Computed values

freestanding ZnO thin film with (0001) orientation and 6 cation layers derived from the wurtzite structure (P63mc), 2×2 cell, with 4 × (NH2⁻ added on the positive face and H⁺ added on the negative face) per 36 Å² cell
functional: r2SCAN+rVV10
remark: not checked against measurements; some molecules are loosely bound and turn easily; sensitive to the arrangement of H; the k-mesh can miss a band edge
ionization energy at the positive polar face: 3.32 eV
IP (P⁻ surface): 3.44 eV
electron affinity (EA) on the face with positive polarisation charge: 2.43 eV
electron affinity of the negative polar surface: 2.55 eV
theoretical VBM–CBM gap (counting any surface states): 0.89 eV

monoclinic HfO2 (P21/c), Ba on Hf's site next to interstitial Cu, charge -1
functional: r2SCAN
Q_O (Bader, single atom at r = 3.8 Å from the defect centre): -1.36 e
Q_O (Bader, single atom at r = 3.9 Å from the defect centre): -1.33 e
Q_O (Bader, single atom at r = 4.3 Å from the defect centre): -1.34 e
Q_O (Bader, single atom at r = 5.7 Å from the defect centre): -1.29 e

hydroxylated bixbyite In2O3(111) surface with a bridging OH density of 3.4 nm⁻², reaction (O)2InMe* + H2O → (O)2In(OH)* + CH4 (co-reactant's ligand exchange; following O-H* + InMe3 → O-InMe2* + CH4 and then O-H* + O-InMe2* → (O)2InMe* + CH4; the grafted In is bonded to three O of the surface), 1.78 nm² cell
functional: transition-state theory on ωB97M-V//r2SCAN+rVV10
remark: r2SCAN+rVV10 missed its lab check on barriers; the barrier may be largely the molecule's release from another site
log10 k (s⁻¹) for barrier crossing from the adsorbed state, 300 °C: -3.2
log10 k (s⁻¹) for barrier crossing from the adsorbed state, 400 °C: -0.6

tetragonal SrTiO3 (I4/mcm), Pt on Ti's site, charge -1, spin 1/2, about C1 symmetry, nucleus: Pt with 6 O at 2.00 to 2.17 Å, part of the defect and with the most spin
functional: HSE06
remark: some of the distortion may be the host's own
Voronoi atomic spin population ρ: 0.608 electrons
integrated s spin density inside the atomic PAW sphere: 0.009 electrons
p-orbital spin population in the atom's PAW sphere: 0.001 electrons
d-orbital spin population in the atom's PAW sphere: 0.604 electrons

OH⁻-driven cleavage of the Si-O linkage of Si(OH)3-OH in water, 1 further explicit water, etchant at 1 mol/L, associative path
functional: ωB97M-V/SMD//B3LYP-D4
remark: this method missed its lab check; with so few waters the barrier may be far off
ΔG‡ at 25 °C (maximum rise in G from the reactants or any prior minimum): 47.9 kJ/mol
lg(k/s⁻¹) per bond from Eyring theory at 25 °C and c(etchant) = 1 mol/L: 4.4
dilute-limit log k at 25 °C (k = second-order Eyring rate constant per bond in M⁻¹ s⁻¹): 9.2

the reactant complex of the gas-phase abstraction Zn(C2H5)2 + O → Zn(CH3CH)(C2H5) + OH, triplet
functional: PW6B95-D3(BJ)//ωB97X-D3(BJ)
remark: not checked against measurements
298 K enthalpy referenced to the isolated reactants: -121.1 kJ/mol

2H-aluminum nitride, Zr_Al-Va_N associate, charge 0, spin 1, about Cs symmetry, nucleus: Al with 3 N at 1.89 to 1.92 Å, 2.84 Å from the atom with the most spin
functional: PBEsol on HSE06 geometries
²⁷Al nuclear quadrupole coupling constant (NQCC): 6.78 MHz
Voronoi atomic spin population ρ: 0.199 electrons

O/Ru(0001) at θ = 1/4 ML, hcp hollow sites, (2×2), band of the rock of CH3 bonded to N (mixed with the antisymmetric deformation of CH3 bonded to N; the higher in wavenumber of 2 such; 4 modes per cell) at the reacting site after the step Ti(NMe2)4 → Ti(NMe2)3* + NMe2*, 1.0 nm² cell
functional: PBEsol
remark: such values missed their lab check in r2SCAN+rVV10; the product may have lower forms
intensity-weighted average harmonic wavenumber: 1212 1/cm

stepped Nb(110) surface with a single Ti adatom at a close-packed step
functional: transition-state theory on RPBE with PBEsol's prefactor
remark: the same calculation in r2SCAN+rVV10 missed its lab check on barriers; functionals disagree on its spin; the slab's magnetism may be an artefact; the prefactor is assumed, and may be tenfold off
push-out rate per path for descending the step at 25 °C: 1400 s⁻¹
push-out rate per path for descending the step at 100 °C: 94000 s⁻¹
push-out rate per path for descending the step at 250 °C: 1.1e+07 s⁻¹
push-out rate per path for descending the step at 400 °C: 1.6e+08 s⁻¹

gas-phase ion-pair formation e⁻ + Bi(NMe2)2 → Bi(NMe2)⁻ + NMe2⁺ (rearranged) + e⁻
functional: ωB97M-V//ωB97X-D3(BJ)
remark: not checked against measurements
reaction threshold energy from thermochemistry at 0 K: 6.07 eV

amorphous InGaZnO4 with a low mass density of 5.24 g cm⁻³, O atom (neighbours Zn at 1.95 Å (which has 3 O), Ga at 1.97 Å (5 O), Zn at 2.02 Å (5 O), In at 2.26 Å (4 O); H at 2.12 Å; 2.12 Å from the defect) at an O vacancy with one H 3.9 Å away (charge 0; as H on metal; the missing O was bonded to 1 In, 2 Ga and 1 Zn; the metals nearest to the vacant site are In at 2.0 Å, Zn at 2.3 Å, Zn at 2.4 Å, In at 2.6 Å and Zn at 3.5 Å)
functional: r2SCAN
remark: a learned potential made the glass; it may ionize in a larger cell; this form is never the stable one in HSE06
local s spin magnetization inside the PAW sphere: 0.008 electrons
p-orbital spin population in the atom's PAW sphere: 0.048 electrons

periclase (magnesium oxide), Li_Mg-N_O associate, charge +1, spin 1/2, about C1 symmetry, nucleus: O with 1 N at 1.44 Å, 1 Li at 1.92 Å and 3 Mg at 1.99 to 2.28 Å, 1.44 Å from the atom with the most spin
functional: r2SCAN on HSE06 geometries
remark: this charge is never the stable one
¹⁷O quadrupole coupling constant: -13.5 MHz
Voronoi atomic spin population ρ: 0.141 electrons

short-circuited TaN(111)/Pca2_1-Hf0.5Zr0.5O2(001)/TaN(111) heterostructure with each electrode terminated by its Ta plane, 8 cation planes thick, ordered alloy, rock-salt TaN strained to fit the film, abrupt single-domain model, polarization counted from cubic fluorite, with 1 O removed for each outermost cation at its top interface, polarized toward the top interface
functional: r2SCAN+rVV10
remark: not checked against measurements; an electrode reconstructed
fraction of the bulk out-of-plane polarization retained at the center of the film: 89 %

interstitial hydrogen in amorphous indium aluminum zinc oxide (In:Al:Zn = 3:1:2), mean over samples
functional: DD-PBE0
remark: a learned potential made the glass; not checked against measurements
thermodynamic transition level (+1/-1) below E_C (most favorable site per charge state, only hydride configurations at q = -1): -0.54 eV

clean (010) surface of the β polymorph of Ga2O3, band of the Mo-O stretch of O bonded to Mo (one mode per cell) at the reacting site after the step MoO2Cl2 → MoO2Cl* + Cl*, 1.4 nm² cell
functional: PBEsol
remark: other bonds also changed, which the equation doesn't show; the product may have lower forms
mean length of the bonds involved in the stretch: 1.676 Å

the aqueous cleavage of the Si-Ge bond of SiH3-GeH3 (a cluster model of SiGe) by water (helped by H3PO4), 3 further explicit waters, etchant at 1 mol/L, direct path with no adduct
functional: ωB97M-V/C-PCM//B3LYP-D4
remark: this method missed its lab check; in ωB97M-V/SMD it lies below a neighboring minimum, so is no barrier from that side
free energy at 25 °C of the second activated complex (2 hydrogen transfers) relative to the sum of the individual reactant free energies: 111.9 kJ/mol